Computed values

W3Mn in #65 by PBEsol => bulk modulus 294 GPa